{"compound": "amorphous Al2O3 with 7.2 OH per nm²", "system": "reaction MoOCl4 → MoOCl3* + Cl*, 1.11 nm² cell", "method": "r²SCAN+rVV10", "remark": "one patch of a glass that a learned potential made; the saddle may be that of another motion; the slab has a lower form", "dTS(Mo–O) of the bond formed in the reaction [angstrom]": 2.13, "dTS(Cl–Al) of the bond formed in the reaction [angstrom]": 2.22, "Mo–Cl separation at the saddle point for the bond that breaks [angstrom]": 3.95, "lower limit of the transition-state imaginary frequency [cm-1]": 33}
{"compound": "amorphous TiO2 with 4.1×10¹⁴ OH/cm²", "system": "reaction MoOCl4 → MoOCl3* + Cl*, 1.46 nm² cell", "method": "r²SCAN+rVV10", "remark": "one patch of a glass that a learned potential made", "dTS(Mo–O) of the bond formed in the reaction [angstrom]": 2.03, "dTS(Cl–Ti) of the bond formed in the reaction [angstrom]": 2.49, "Mo–Cl separation at the saddle point for the bond that breaks [angstrom]": 3.21, "lower limit of the transition-state imaginary frequency [cm-1]": 70}
{"compound": "adsorbate-free monoclinic HfO2(-111)", "system": "reaction MoCl5 → MoCl4* + Cl* (dissociative adsorption), 1.31 nm² cell", "method": "r²SCAN+rVV10", "transition-state interatomic distance of the Mo–O bond made in the reaction [angstrom]": 1.76, "transition-state interatomic distance of the Cl–Hf bond made in the reaction [angstrom]": 2.45, "transition-state interatomic distance of the Mo–Cl bond broken in the reaction [angstrom]": 3.31, "lower bound on the TS imaginary frequency [cm-1]": 70}
{"compound": "α-cristobalite SiO2(101) with 4.9 single silanols per nm²", "system": "reaction Mo(CO)6 → Mo(CO)5* + CO (neutral ligand's displacement), 1.63 nm² cell", "method": "r²SCAN+rVV10", "transition-state interatomic distance of the Mo–O bond made in the reaction [angstrom]": 2.72, "transition-state interatomic distance of the Mo–C bond broken in the reaction [angstrom]": 2.83, "lower bound on the TS imaginary frequency [cm-1]": 110}